* TaTi3C2Ge2 (No. 25): LAK volume 14.7 Å³/atom
* Hf3NiO (No. 63): r2SCAN+rVV10 density of states within about 0.2 eV of the Fermi level 0.625 states/eV per atom
* Ag2ZnSiSSe3 (No. 9): SCAN+rVV10 (remark: doubtful: it includes the strain energy of another functional's geometry) energy relative to the Cm order with 67% unlike pairs -8.525 meV/atom
* NbGeO4 (No. 82): DFT-r2SCAN density 2.939 g/cm³, lattice constant a 5.515 Å, lattice constant c 8.528 Å
* cesium cyanide (No. 160): HSE12 theoretical smallest direct gap 7.578 eV
* Zn2Ga3AlO8 (No. 166): SevenNet-l3i5+D3(BJ) (machine-learned potential) volume 10.3 Å³/atom
* silicon mononitride (No. 58): DFT-PBEsol bulk modulus 157 GPa
* WCr4Al (No. 216): DFT-HSE06 volume 12.4 Å³/atom